Calculated properties

crystal; system; method; remark; segregation energy from the film's middle (negative if favorable) [eV per Ba]
freestanding (-111)-oriented monoclinic HfO2 (P21/c) thin film with a thickness of 6 cation layers; clean surfaces, 1 Ba substituting for Hf and 1 O vacancy per 44 Å² cell, dopants in the surface cation layer; PBEsol on r2SCAN+rVV10 geometries; the same calculation in r2SCAN+rVV10 missed its lab check; -3.071